* tetragonal TiTa2O6 in P42/mnm: r2SCAN+rVV10 net spin moment 0.22 μB/atom
* trigonal AuCaAs in P31m: GGA-PBEsol mean density of states in a window of roughly ±0.4 eV centred on EF 0.140 states/eV per atom
* monoclinic Y8Sb3Te4 in C2/m: HSE mean density of states in a window of roughly ±0.4 eV centred on EF 0.392 states/eV per atom
* trigonal Ca3N2 (calcium nitride) in P-3m1: r2SCAN+rVV10 enthalpy of formation -0.92 eV/atom; vs experiment: Ca3N2 (Ia-3): formation enthalpy -434 kJ/mol
* tetragonal GeSe2 (germanium diselenide) in I-42d, substitutional Pb impurity at the Ge site (PbGe), 1 in 10: r²SCAN ΔE_sub 0.61 eV
* CoRh3Cu4Al8 in Imm2: TM (remark: doubtful: it includes the strain energy of another functional's geometry) enthalpy of formation -0.61 eV/atom
* tetragonal CoRh(100) surface in I41/amd, 3.6 Å film: r²SCAN WF 4.58 eV
* monoclinic Pd2Ca5(001) surface in C2/c, 11.3 Å film: r2SCAN-L (remark: doubtful: it includes the strain energy of another functional's geometry) surface formation energy 0.71 J/m^2
* tetragonal Ga3VNb4(101) surface in I4/mcm, 11.1 Å film: r2SCAN+SOC theoretical bandgap 0.00 eV
* tetragonal Cu4Ti in I4/m: DFT-LDA mean density of states in a window of roughly ±0.2 eV centred on EF 0.525 states/eV per atom
* monoclinic Pb2Sn2TiTa11 in C2: GGA-PBEsol volume per atom 18.4 Å³/atom
* Ba3Al4 in Immm: PET-MAD-S 1.6 (machine-learned potential) bulk modulus 27 GPa